A sheet of hexagonal Hg3AsSe3SI (No. 186) (3 layers) was studied in PBEsol+D3(BJ), where its conduction-band effective mass equals 0.22 m0.
Within r²SCAN, trigonal Al6P2NAs3 (No. 157) (remark: doubtful) is found to have a conduction-band effective mass of 0.20 m0.
Bi4S4Br3Cl (Pm) was studied in LAK, where its conduction-band effective mass equals 0.47 m0.
A sheet of hexagonal MoSeTe (No. 186) (1 layer) was studied in rev-vdW-DF2 (remark: doubtful), where its conduction-band effective mass equals 0.64 m0.